{"compound": "4H-SiC", "system": "N_i, 4H polytype, charge +2, spin 1/2, about Cs symmetry, nucleus: C with 1 N at 1.27 Å and 2 Si at 1.90 Å, 1.27 Å from the atom with the most spin", "method": "HSE06", "¹³C hyperfine A-tensor eigenvalue closest to zero [MHz]": 16.1, "¹³C hyperfine tensor eigenvalue with the second-largest absolute value [MHz]": -44.2, "principal ¹³C hyperfine coupling constant of largest magnitude [MHz]": -50.5, "core-polarization correction to the ¹³C Fermi-contact hyperfine coupling [MHz]": -20.8}